Simulation summary

Cs-K compound CsK3 (space group No. 225) | DFT (LDA) | density of states within about 0.2 eV of the Fermi level 0.927 states/eV per atom
W-Ni-Al compound WNiAl3 (space group No. 107), at a pressure of 10 GPa | rev-vdW-DF2 | density of states within about 0.2 eV of the Fermi level 0.607 states/eV per atom
Zr3TaAl2C2 (zirconium tantalum aluminum carbide) (space group No. 156), under uniaxial strain of +0.75% in the [0001] direction | DFT-PBE | density of states within about 0.2 eV of the Fermi level 0.360 states/eV per atom | energy relative to the unstrained cell 0.510 meV/atom | uniaxial stress, positive in tension 1.419 GPa
Pd2GeSi (space group Pmc21) | revPBE | density of states within about 0.2 eV of the Fermi level 0.282 states/eV per atom
V-Mo-Ru compound V2MoRu (space group No. 225), at a pressure of 4.5 GPa | LDA (VWN)+SOC | density of states within about 0.2 eV of the Fermi level 0.547 states/eV per atom
MnCo2Ge (manganese cobalt germanide) (space group No. 225), lattice parameters set to MnCo2Si values | DFT-PBEsol (remark: doubtful) | density of states within about 0.2 eV of the Fermi level 0.301 states/eV per atom | mean Fermi velocity 5.282 10⁵ m/s | spin polarisation near the Fermi level 93.52 % | largest spin moment on one atom 2.943 μB; vs measured: unstrained MnCo2Ge (Fm-3m): ordered moment = 3.61 μB (for Mn, spin moment, neutron scattering)
Ta2Se5 (tantalum selenide) (space group No. 139) | DFT-PBEsol | density of states within about 0.2 eV of the Fermi level 0.500 states/eV per atom
Ti-Ni-Al compound Ti3Ni3Al2 (space group No. 6), +2% axial strain along [001] at fixed cross-section | DFT-PBE | density of states within about 0.2 eV of the Fermi level 0.896 states/eV per atom
Hf3S2Se3Te (space group No. 156), ε_biax = +1.2% in the (0001) plane | PBE+D3(BJ) (remark: doubtful) | density of states within about 0.2 eV of the Fermi level 0.145 states/eV per atom
MoReTe4 (molybdenum rhenium telluride) (space group No. 187) | DFT (LDA) (remark: doubtful) | density of states within about 0.2 eV of the Fermi level 0.621 states/eV per atom | largest spin moment on one atom 0.000 μB
Fe4Co2PtNi (space group Amm2) | DFT-PBEsol | density of states within about 0.2 eV of the Fermi level 0.857 states/eV per atom | spin polarisation near the Fermi level -61.00 % | largest spin moment on one atom 2.713 μB
Fe2Co3Pt3 (space group P-4m2), -2.4% uniaxial strain along [001] | DFT-PBE | density of states within about 0.2 eV of the Fermi level 0.792 states/eV per atom | spin polarisation near the Fermi level -49.95 % | largest spin moment on one atom 2.981 μB | energy relative to the unstrained cell 3.787 meV/atom | uniaxial stress, positive in tension -3.856 GPa